Computed values

compound	space group	case	method	remark	result
amorphous HfF4 (a-HfF4)	-	top Hf atom (originally bonded to 6 F) carrying 2 CH3 (the surface has 2 F fewer), 1.39 nm² supercell	r2SCAN+rVV10	one site of one small amorphous model	Bader charge of the Hf atom 2.61 e; sum of the Bader charges of the ligands -1.00 e; displacement of the Hf atom toward the vacuum 0.09 Å; shortest surface bond of the Hf atom 2.06 Å; remaining back-bond count of the Hf atom to the surface 4
alpha-Al2O3	-	fluorine–fluorine defect pair (F_O–F_O), charge -2, atom: F with 3 Al at 1.77 to 2.31 Å, 1 F at 2.13 Å and 3 O at 2.18 to 2.27 Å, part of the defect	r2SCAN ΔSCF	such values missed their lab check, which had only other elements	F 1s BE shift referenced to the fluorine-on-oxygen defect with charge +1 -4.59 eV; F 1s BE shift due to initial-state effects, relative to the F-on-O defect at q = +1 -4.60 eV; final-state contribution to the F 1s core-level shift relative to F on the O site in charge state +1 0.01 eV
am-InGaZnO4	-	O atom (bonded to 4 In; 3.21 Å from the defect) at an O vacancy holding one H (charge +1; as H on metal; the missing O was bonded to 1 In and 2 Zn; nearest metals Zn at 2.0 Å, In at 2.1 Å, Zn at 2.3 Å, Ga at 2.8 Å and Ga at 3.0 Å)	r2SCAN	not checked against measurements; a learned potential made the glass; without the cell's charged background, about 0.2 eV higher per unit of positive charge; with the core hole its sign may differ	O 1s binding energy shift in the initial-state approximation, relative to the O mean in the pristine film 0.07 eV; O 1s binding energy shift without final-state effects, relative to the same atom in the absence of the defect 0.07 eV
gaseous Mo(CNMe)	-	name: (methyl isocyanide)molybdenum	ωB97M-V//ωB97X-D3(BJ)	a ground state's spin is unsure	multiplicity of the most stable spin state 5
beta-Si3N4	P63/m	Cr on Si's site, charge 0, spin 1, about Cs symmetry, nucleus: N with 2 Si at 1.73 Å and 1 Cr at 1.83 Å, 1.83 Å from the atom with the most spin	r2SCAN on HSE06 geometries	-	¹⁴N quadrupole coupling constant e²qQ/h -1.49 MHz; integrated spin magnetization in the atom's Voronoi volume 0.021 electrons
reaction Ru(Me-amd)2(CO)2* → Ru(Me-amd)2(CO)* + CO* on Ru(0001) precovered with 10.1 H per nm²	-	1.59 nm² cell, Me-amd: N,N'-dimethylacetamidinate	rev-vdW-DF2	the search may have missed a lower arrangement of the layer	dTS(Ru-C), breaking bond 2.34 Å; rigid-slab imaginary frequency at the first-order saddle point, given as a positive number 84 1/cm; net QTAIM charge on the adsorbate in the transition state -0.54 e; ZPE correction to Ea,fwd 0.02 eV
Pd adatom on free-standing monovacancy graphene (one C atom missing)	-	-	RPBE on r2SCAN+rVV10 geometries	not checked against measurements; leaving the opening costs more	energy barrier for passing through the monolayer from the landing site 3.39 eV
Si(100)-(2×1) slab fully H-capped at the dimers, one H per dimer atom	-	etch step (*Si)2Si(OH)2 + H2O(g) → (*Si)Si(OH)3 + *SiH (H2O breaking the Si-Si back bond; once the site has reacted with 1 H2O), 1.18 nm² supercell	rev-vdW-DF2//r2SCAN+rVV10	r2SCAN+rVV10 missed its lab check on barriers	intrinsic activation energy (relative to the adsorbed reactant) 1.33 eV; TS energy relative to separated reactants 0.87 eV; transition-state energy relative to the final state, ETS − EFS 1.63 eV
P21/c monoclinic phase of HfO2 with Ce dopants occupying 9.38% of cation sites	-	stress-free, Hf29Ce3O64 SQS supercell, one configuration	r2SCAN+rVV10	-	shortest axis of the pseudocubic unit cell 5.139 Å; pseudocubic lattice parameter bpc, with apc ≤ bpc ≤ cpc 5.215 Å; largest pseudocubic lattice parameter 5.300 Å
amorphous In-Ga-Zn oxide (In:Ga:Zn = 2:1:1)	-	O atom (bonded to 2 In and 1 Ga; 2.56 Å from the defect) at an O vacancy holding two H (charge 0; as two H on metals; the missing O was bonded to 1 In, 1 Ga and 2 Zn; nearest metals In at 1.9 Å, Ga at 2.0 Å, Zn at 2.1 Å, Zn at 2.2 Å and Zn at 3.6 Å)	r2SCAN	not checked against measurements; a learned potential made the glass; with the core hole its sign may differ	O 1s binding energy shift in the initial-state approximation, relative to the O mean in the pristine film -0.35 eV; O 1s binding energy shift without final-state effects, relative to the same atom in the absence of the defect 0.14 eV
clean (110) surface of NiAl	-	surface Al atom (bonded to 6 Ni and 4 Al, and to C of the adsorbate; level with the adsorbate-free surface's top heavy atom) beside reacted GaMe3 (split into C2H6Ga (on Ni) and CH3 (on Al and Ni)), adsorption density 1.08 nm⁻²	RPBE ΔSCF on r2SCAN+rVV10 geometries	its lab check passed, but had no case like this; its calibration, in a metal, may not carry over; other products may be lower	BE(Al 2p3/2) relative to the Fermi edge with single-line experimental calibration 72.72 eV
P substituting for Cu at the coincidence interface of Al-terminated θ-CuAl2(001) with two sheets of graphene	-	substituting for Cu 1.1 Å from the interface plane, one solute atom per 1.08 nm², matched at 3:20 surface cells, rotated by 15°, graphene strained by 3.5% and -0.4%	r2SCAN+rVV10	not checked against measurements; an idealized interface, with no sites tried inside the graphene; the solute relaxes over 1 Å off that site	energy of the segregated solute minus that of the solute on a substitutional site in bulk CuAl2 -0.73 eV
hydroxylated monoclinic HfO2 (-111) facet with 2.3 terminal OH and 2.3 μ-OH groups per nm²	-	N atom (in C2H7N, which has no bond to the surface; bonded to H and 2 C) of reacted Hf(NMe2)4 (split into C6H18HfN3 (on Hf and O) and C2H7N (with H from the slab, with no bond to the surface)), adsorption density 0.76 nm⁻²	r2SCAN on r2SCAN+rVV10 geometries	other products may be lower	Bader atomic charge q(N) in the electronic ground state -1.15 e; Bader charge on core-ionised N, counting the hole's positive charge -1.17 e; gain in QTAIM electron population of the adsorbate due to the core hole (exaggerates the charge transfer) 0.08
Cu(111) (clean surface)	-	3-hexyne adsorbed, surface cell area 0.88 nm²	rev-vdW-DF2//r2SCAN+rVV10	this method missed its lab check on desorption	ΔE_ads for the molecularly adsorbed state (negative = stable) -1.41 eV
β-Ga2O3 film (C2/m phase, (001) orientation, free-standing, 5 cation layers)	-	indices in the a, b, c = 12.2, 3.0, 5.8 Å setting, adsorbate-free	r2SCAN+rVV10	not checked against measurements	cation Bader charge averaged over cation layer 1 (layer 1 at the face with the higher vacuum level) 1.90 e; cation Bader charge averaged over cation layer 2 (layer 1 at the face with the higher vacuum level) 1.96 e; cation Bader charge averaged over cation layer 3 (layer 1 at the face with the higher vacuum level) 1.95 e; cation Bader charge averaged over cation layer 4 (layer 1 at the face with the higher vacuum level) 1.93 e; cation Bader charge averaged over cation layer 5 (layer 1 at the face with the higher vacuum level) 1.92 e
amorphous Ta2O5 with 4.7 OH groups per square nanometer and the Mo(CO)5 adsorbate left when Mo(CO)6 reacts and CO leaves	-	reaction Mo(CO)5* + H2 → Mo(CO)4(H2)* + CO, lateral cell area 1.27 nm², under 10 Pa of gas	transition-state theory on r2SCAN+rVV10	not checked against measurements; one patch of a glass that a learned potential made; the adsorbed and transition states count from slightly different forms of the surface; the ligand could probably leave far faster unaided; the reference surface relaxed to a lower form; the saddle may be that of another motion; the slab has a lower form	log10 of the forward prefactor in s⁻¹ at 250 °C, with the adsorbed state as the initial state 13.5; log k (base 10, k in s⁻¹) for the surface reaction from the adsorbed state at 250 °C 3.2
c-In2O3	-	indium vacancy (V_In), charge +1, spin 1, on the In site with 6 O at a mean 2.19 Å, about C1 symmetry, nucleus: In with 6 O at 2.07 to 2.29 Å, 2.29 Å from the atom with the most spin	HSE06	a lower, rearranged state exists; the state is in doubt; the isotropic part lacks core polarization	¹¹⁵In isotropic hyperfine constant -36.3 MHz; ¹¹⁵In dipolar hyperfine coupling T (A∥ = A_iso + 2T) -0.55 MHz
the gas-phase protolysis MoCl4 + HI → MoCl3I + HCl	-	-	CCSD(T)//ωB97X-D3(BJ)	the same calculation in ωB97M-V missed its lab check on activation energies; its basis overbinds saddles with such heavy atoms, so the barrier is probably too low	enthalpic barrier at 298 K from infinitely separated reactants along the triplet reaction path 46.1 kJ mol⁻¹
gas-phase dissociative ionization e⁻ + Zr(NH2)3(NMe2) → Zr(NH2)2(NMe2) + NH2⁺ + 2 e⁻	-	-	PBE0-D3(BJ)//ωB97X-D3(BJ)	not checked against measurements	thermochemical threshold at 0 K 15.17 eV
amorphous In-Ga-Zn-O (In:Ga:Zn = 4:2:3)	-	O atom (bonded to 3 In; 3.12 Å from the defect) at an O vacancy holding one H (charge +1; as H on metal; the missing O was bonded to 3 In; nearest metals In at 2.0 Å, In at 2.5 Å, Zn at 2.8 Å, In at 2.9 Å and In at 3.3 Å)	r2SCAN	not checked against measurements; a learned potential made the glass; without the cell's charged background, about 0.2 eV higher per unit of positive charge; with the core hole its sign may differ	O 1s binding energy shift in the initial-state approximation, relative to the O mean in the pristine film -0.37 eV; O 1s binding energy shift without final-state effects, relative to the same atom in the absence of the defect 0.11 eV
gas-phase dissociative ionization e⁻ + HfCpMe → HfCp⁺ + CH3 + 2 e⁻	-	-	r2SCAN-D4//ωB97X-D3(BJ)	not checked against measurements; a ground state's spin is unsure	thermochemical threshold at 0 K 8.90 eV
hydroxylated anatase TiO2(001), with 4.7 terminal OH per nm², after replacing 4.7 OH per nm² by Cl	-	removal of one surface atom as TiCl4(g), 1.28 nm² supercell	r2SCAN+rVV10	not checked against measurements; an upper bound	ΔE_removal at the most favorable site found, with any ligands drawn from the surface 4.74 eV
amorphous In-Ga-Zn-O (In:Ga:Zn = 2:3:1)	-	Zn atom (bonded to 4 O; to 5 O without the defect; 2.54 Å from the defect) at interstitial H (charge -1; as a hydroxyl; nearest metals Zn at 2.5 Å, Ga at 2.6 Å, In at 2.8 Å, In at 2.9 Å and In at 3.0 Å)	LAK on r2SCAN geometries	such values missed their lab check; a learned potential made the glass; metals trap two of the electrons, and in HSE06 such forms are almost never as stable as charge +1; includes a lasting rearrangement of the glass; the sign means little, as η is near 1	C_Q(⁶⁷Zn) 22.5 MHz
perovskite cell of 8 SrTiO3 units with 4 of its strontium atoms replaced by barium	-	one quasi-random cell, (001) film at 0% biaxial strain, space group Cc, pseudocubic axes a ≤ b	PBEsol	not checked against measurements; for one orientation of the dopants	a 3.941 Å; cell parameter along the b axis 3.941 Å; c-axis length 3.943 Å; formula-unit volume 61.24 Å³; mean metal–anion–metal bridging angle between octahedra 173.8 °; maximum deviation of the cell angles from 90° 0.1 °
gaseous MeNHNH2	-	name: methylhydrazine	binary-encounter-Bethe (BEB) theory on Hartree-Fock orbitals with an ωB97M-V threshold	not checked against measurements	total cross section for ionization by electron impact at 10 eV 0.0747 Å²; total cross section for ionization by electron impact at 12 eV 0.401 Å²; total cross section for ionization by electron impact at 15 eV 1.02 Å²; total cross section for ionization by electron impact at 20 eV 2.48 Å²; total cross section for ionization by electron impact at 30 eV 4.92 Å²; total cross section for ionization by electron impact at 50 eV 7.14 Å²
gaseous WOS2	-	name: oxodisulfidotungsten	binary-encounter-Bethe (BEB) theory on Hartree-Fock orbitals with an ωB97M-V threshold	not checked against measurements; Hartree-Fock's electronic state may differ from DFT's	peak electron-impact total ionization cross section (TICS) 12.7 Å²; electron energy at the ionization cross section maximum 68 eV
gas-phase dissociation GeCl(OMe) → GeCl + OCH3	-	-	B2GP-PLYP-D3(BJ)//ωB97X-D3(BJ)	not checked against measurements	bond strength (BDE, 0 K) 3.98 eV
h-BN-like ZnO with 2.08% Ti and 2.08% compensating vacancies on the cation sublattice, constrained to be planar	-	stress-free, Zn46TiO48 SQS supercell, one configuration	PBEsol	the same calculation in HSE06 missed its lab check	calculated bandgap (counting any defect levels) 0.8 eV
the gas-phase dissociation As(OH) → As + OH	-	-	CCSD(T)//ωB97X-D3(BJ)	not checked against measurements	bond strength (BDE, 0 K) 3.12 eV
the reaction Al(C2H5)3Cl* + RuCl(CO)3* → Al(C2H5)2Cl* + Ru(C2H5)Cl(CO)3* on Al-terminated RuAl(100)	-	-	RPBE//rev-vdW-DF2	a pose with a barely broken bond is lower; the barrier may be too low, as DFT didn't follow the whole path; the barrier may be far too high, as the path may not begin at the reactant's lowest pose; an earlier saddle may be higher	activation barrier with respect to the separately adsorbed reactants 2.42 eV
Ge–Si bond oxidation in GeH(SiH3)2-SiH3 (SiGe model cluster) by aqueous HO2⁻	-	extra explicit H2O: 3, etchant: 1 mol/L, reaction type: multistep oxidation	ωB97M-V/SMD//B3LYP-D4	this method missed its lab check; no saddle was found, so a constrained structure stands in for it	Gibbs free energy change ΔG on going from the separated reactants to the second TS (Ge–Si scission) at 25 °C 12.1 kJ mol⁻¹
Si2CN4	Aea2	interstitial F	r2SCAN with HSE06 band edges	a lower state may be missing	lowest stable charge state q -1 e